DFT results

DFT-r2SCAN gives Sr4Co3C5 (P-1) a mean Bader atomic volume of strontium of 19.4 Å³, a mean Bader atomic volume of cobalt of 20.0 Å³ and a mean Bader atomic volume of carbon of 15.7 Å³. DFT-r2SCAN predicts that BaCuScSeS2 (Cmcm) has an E above hull of 27 meV per atom, an E_coh of 4.88 eV per atom and a ρ_calc of 4.76 g/cc. r2SCAN + spin-orbit coupling predicts that LiS2 (P21/c) has a spin-orbit-induced spin splitting in the valence band of 0.00 meV, a valence-band spin-splitting constant of 0.00 eV Å, a SOC-induced conduction-band spin splitting of 0.00 meV and a coefficient α of the linear-in-k spin splitting in the conduction band of 0.00 eV Å. DFT-r2SCAN gives NiPd4Pt (P2/m) a heat of formation of 0.0 eV per atom. DFT-r2SCAN predicts that Zn2InGa6 (C2/m) has a mean Bader atomic volume of zinc of 16.7 Å³, a mean Bader atomic volume of indium of 23.1 Å³ and a mean Bader atomic volume of gallium of 18.9 Å³. r2SCAN+rVV10 gives CaEuI4 (P2/m) a modulus of the europium nuclear quadrupole coupling e²Qq/h of 44.6 MHz and a highest Eu NQR frequency of 12.4 MHz. DFT-r2SCAN predicts that Y2Au3GaAl4 (P-4m2) has an average partial charge on yttrium by Bader partitioning of 1.74 e, an average partial charge on gold by Bader partitioning of -2.95 e, an average partial charge on gallium by Bader partitioning of -1.02 e and an average partial charge on aluminum by Bader partitioning of 1.60 e. DFT-r2SCAN predicts that CaCu2Zn2 (I4/mmm) has a C_abs/V of a small sphere in water (400–700 nm) of 29 μm²/μm³ and a C_abs/V of a small sphere in water (700–1350 nm) of 2.6 μm²/μm³. r2SCAN+rVV10 gives C13H10ClN3O3 (P-1) an average electron effective mass of 6.40 m0. r2SCAN+rVV10 shifted to the HSE06 gap gives Ag4Br3Cl (Pmmn) a refractive index n_a at 589 nm of 2.10, an index of refraction for b-polarized light (589 nm) of 2.08 and a refractive index n_c at 589 nm of 2.11. DFT-r2SCAN gives Rh4CuIn3 (P4/mmm) a heat of formation of -0.4 eV per atom. DFT-HSE06 predicts that Cd3PI2Cl (Pm) has a calculated band gap E_g of 2.1 eV. DFT-r2SCAN predicts that the 119Sn Mössbauer spectrum of Ni20Sn3B6 (Fm-3m) has a mean isomer shift δ with respect to CaSnO3 or SnO2 of 1.17 mm/s. r2SCAN+rVV10 predicts that CsTlZn2Cl8 (R-3) has a shortest Zn–Cl distance of 2.19 Å, a shortest Tl–Cl distance of 2.61 Å and a shortest Cs–Cl distance of 3.65 Å. DFT-r2SCAN gives LaMg4Ga2 (Cmmm) a number of electrons in occupied 5d states per La atom of 2.3, an E_F-referenced center of mass of the occupied La 5d partial DOS of -1.72 eV, a number of electrons in occupied 4f states per La atom of 0.1, an E_F-referenced center of mass of the occupied La 4f partial DOS of -1.13 eV, a number of electrons in occupied 4s states per Ga atom of 1.3 and an E_F-referenced center of mass of the occupied Ga 4s partial DOS of -6.32 eV. DFT-r2SCAN predicts that CaPd2B (P6222) has a heat of formation of -0.6 eV per atom. DFT-r2SCAN gives Ca2RuZnN (P4/mmm) a hyperbolic bandwidth of 0.00 eV and a ⟨ε_2^inter⟩ (800–2500 nm) of 26. DFT-r2SCAN gives Ta2Cr4C3As3 (C2/c) a bare plasma frequency ω_pl of 1.50 eV, a root mean square (RMS) electron velocity on the Fermi surface of 1.55 ×10⁵ m/s, an electrical resistivity times electron MFP of 35.8 ×10⁻¹⁶ Ω m², a minimum plasma energy ħω_p of 1.28 eV, a maximum Drude plasma frequency of 1.70 eV and a resistivity–mean free path product along the best axis of 30.9 ×10⁻¹⁶ Ω m². DFT-r2SCAN gives CsZrBS4 (P21/m) a shortest B–S distance of 1.91 Å, a shortest Zr–S distance of 2.53 Å and a shortest Cs–S distance of 3.36 Å. r2SCAN+rVV10 predicts that MgHgSe2 (Cm) has an elastic constant C44 of 12.4 GPa, an elastic constant C55 of 33.7 GPa, an elastic constant C66 of 15.4 GPa, an elastic constant C15 of 20.3 GPa, an elastic constant C25 of -0.1 GPa and an elastic constant C35 of 33.1 GPa. HSE06 + spin-orbit coupling gives Cu2HgGeSe2S2 (C2) an electron effective mass along the lightest direction of 0.11 m0, an electron effective mass along the heaviest direction of 0.12 m0, an electron effective mass m_n* (density of states) of 0.11 m0, an effective DOS N_c (T = 300 K) of 8.7e+17 cm^-3, a m_h* of 0.53 m0 and a hole effective mass along the lightest direction of 0.28 m0. r2SCAN+rVV10 gives YBiSe3 (R3m) a pressure coefficient of the band gap dE_g/dP of -86.6 meV/GPa, a calculated band gap volume deformation potential of 2.81 eV, a calculated derivative of the smallest direct gap with respect to ln V of 2.81 eV and an inverse volume compressibility of 32.4 GPa. r2SCAN+rVV10 gives UIBr2 (Cmcm) an average volume per atom of 32 A^3/atom. r2SCAN+U gives PbNiTeO6 (P-31c) a shortest Te–O distance of 1.94 Å, a shortest Ni–O distance of 2.15 Å and a shortest Pb–O distance of 2.17 Å.